| compound | space group | case | functional | defect formation enthalpy ΔHf [eV] |
|---|---|---|---|---|
| rhombohedral Ga3PSb2 | R3 | neutral Ga antisite on the Sb site (GaSb) (site 2 of 2), relative to the pure elements, supercell of 24 atoms | r2SCAN+D3(BJ)-ATM | 1.44 |